First-principles data

[PBEsol] HgBeS2 (P-4m2, #115): mean atomic volume = 19.1 Å^3/atom
[PBEsol] CaAl2Si2-type Mg2BaAs2: effective mass of electrons = 0.36 m₀
[PET-OMAD-S (machine-learned potential)] rock-salt lead monoselenide: bulk modulus B = 48 GPa; vs experiment: bulk modulus 54.1 GPa (298 K)
[PBE] ZrSiC2 (R3m, #160): formation enthalpy = -0.01 eV atom⁻¹